Computed values

With EAM (force field), we obtain for TiMo [Cmmm, No. 65] (+1% uniaxial strain along [010]) (remark: doubtful: it relaxed to a cell whose proportions differ from the given one's by over 8%) a minimum optical phonon frequency ω_min at the Γ point (imaginary modes negative) of 108.4 cm^-1. With MACE-MPA-0 (machine-learned potential), we obtain for Sn₄C₃Ge [Amm2, No. 38] a minimum optical phonon frequency ω_min at the Γ point (imaginary modes negative) of 64.00 cm^-1. Calculations on In₂PAs [P-4m2, No. 115] with PBEsol yield a minimum optical phonon frequency ω_min at the Γ point (imaginary modes negative) of 56.00 cm^-1. With PBE, we obtain for BaSrVSnO₆ [P3m1, No. 156] a minimum optical phonon frequency ω_min at the Γ point (imaginary modes negative) of -132.2 cm^-1. With SevenNet-l3i5 (machine-learned potential), we obtain for Sr2SnRuO6 [P4/mmm] a minimum optical phonon frequency ω_min at the Γ point (imaginary modes negative) of -168.0 cm^-1. Calculations on tetragonal ZrO₂ (-1.5% uniaxial strain along [001]) with rigid-ion Morse (force field) (remark: doubtful: this method may have relaxed the cell to another structure than the given one) yield a minimum optical phonon frequency ω_min at the Γ point (imaginary modes negative) of 446.3 cm^-1. With PET-MAD-S 1.6 (machine-learned potential), we obtain for AlBN2 [R3m] a minimum optical phonon frequency ω_min at the Γ point (imaginary modes negative) of 319.4 cm^-1. With PBE+D3(BJ), we obtain for 1T-TiSe₂ [P-3m1, No. 164] a minimum optical phonon frequency ω_min at the Γ point (imaginary modes negative) of 140.1 cm^-1. Calculations on LuPb₂NbO₆ [P4/mmm, No. 123] with MACE-MPA-0 (machine-learned potential) yield a minimum optical phonon frequency ω_min at the Γ point (imaginary modes negative) of -268.7 cm^-1. Calculations on B₂NP [P-6m2, No. 187] with rev-vdW-DF2 yield a minimum optical phonon frequency ω_min at the Γ point (imaginary modes negative) of -229.1 cm^-1. Calculations on Zn4TeSe3 [P-43m] with PET-OMat-S (machine-learned potential) yield a minimum optical phonon frequency ω_min at the Γ point (imaginary modes negative) of 63.49 cm^-1. Calculations on NiSi₂ [Fm-3m, No. 225] (+1.5% uniaxial strain along [001]) with LDA yield a minimum optical phonon frequency ω_min at the Γ point (imaginary modes negative) of 311.9 cm^-1. With PBE, we obtain for InAlSb₂ [R3m, No. 160] (at 2 GPa) a minimum optical phonon frequency ω_min at the Γ point (imaginary modes negative) of 36.31 cm^-1. With PET-OMAD-S (machine-learned potential), we obtain for ZrTaAl2 [P4/mmm] a minimum optical phonon frequency ω_min at the Γ point (imaginary modes negative) of 189.4 cm^-1. Calculations on ScYN2 [P4/mmm] with PET-MAD-S 1.6 (machine-learned potential) yield a minimum optical phonon frequency ω_min at the Γ point (imaginary modes negative) of 36.77 cm^-1. Calculations on LiNbO3-type MgSiO₃ with PBEsol yield a minimum optical phonon frequency ω_min at the Γ point (imaginary modes negative) of 268.4 cm^-1. With PBEsol, we obtain for CdSiCS [P3m1] a minimum optical phonon frequency ω_min at the Γ point (imaginary modes negative) of 78.00 cm^-1. With MACE-MPA-0 (machine-learned potential), we obtain for CaZnCo₂Al₈ [Cmmm, No. 65] a minimum optical phonon frequency ω_min at the Γ point (imaginary modes negative) of 62.71 cm^-1. Calculations on NiAs-type ScTe [P63/mmc] with PBEsol yield a minimum optical phonon frequency ω_min at the Γ point (imaginary modes negative) of 120.1 cm^-1. Calculations on CsLuC₂O₆ [C2/c, No. 15] (at 10 GPa) with PBEsol yield a minimum optical phonon frequency ω_min at the Γ point (imaginary modes negative) of 55.67 cm^-1, a direction-averaged optical dielectric constant of 3.269 and a n∞ (orientational average) of 1.808. Calculations on HYO₂ [Pmn2₁, No. 31] with WC yield a minimum optical phonon frequency ω_min at the Γ point (imaginary modes negative) of 111.9 cm^-1. Calculations on GeSiS₄ [I-4, No. 82] with MACE-MPA-0+D3(BJ) (machine-learned potential) yield a minimum optical phonon frequency ω_min at the Γ point (imaginary modes negative) of 100.8 cm^-1. Calculations on Ni₃Sn₂Sb₂ [C2/m, No. 12] with PET-OMat-S (machine-learned potential) yield a minimum optical phonon frequency ω_min at the Γ point (imaginary modes negative) of 84.82 cm^-1. Calculations on InAlAsSb [Pmm2] (+1% biaxial strain in the (001) plane) with PBE+D4 yield a minimum optical phonon frequency ω_min at the Γ point (imaginary modes negative) of 52.70 cm^-1. Calculations on 1T-SnSe2 [P-3m1] (+3% uniaxial strain along [1-100]) with PBE+D3 yield a minimum optical phonon frequency ω_min at the Γ point (imaginary modes negative) of 117.4 cm^-1. Calculations on ZrSe2 [Fm-3m] with PBE yield a minimum optical phonon frequency ω_min at the Γ point (imaginary modes negative) of 113.1 cm^-1. With PBEsol, we obtain for Pt3S4 [Fd-3m] a minimum optical phonon frequency ω_min at the Γ point (imaginary modes negative) of 84.07 cm^-1. With EAM (force field), we obtain for AuCuAl₄ [Cccm, No. 66] a minimum optical phonon frequency ω_min at the Γ point (imaginary modes negative) of -35.07 cm^-1. With PET-MAD-S 1.6 (machine-learned potential), we obtain for SiGe₂P₄ [P2₁/m, No. 11] a minimum optical phonon frequency ω_min at the Γ point (imaginary modes negative) of -118.6 cm^-1. Calculations on AlPS₄ [P-42c, No. 112] (+3% biaxial strain in the (001) plane) with PET-MAD-S 1.6+D3(BJ) (machine-learned potential) yield a minimum optical phonon frequency ω_min at the Γ point (imaginary modes negative) of 70.56 cm^-1. Calculations on tetragonal CsO2 [I4/mmm] (-2% biaxial strain in the (001) plane) with PBEsol yield a minimum optical phonon frequency ω_min at the Γ point (imaginary modes negative) of 148.0 cm^-1. Calculations on AlSb (-1% uniaxial strain along [111]) with PBE yield a minimum optical phonon frequency ω_min at the Γ point (imaginary modes negative) of 305.9 cm^-1.